Simulation summary

r2SCAN gives MnNiAlO$_4$ [Imma] a net spin moment of 0.86 μB/atom.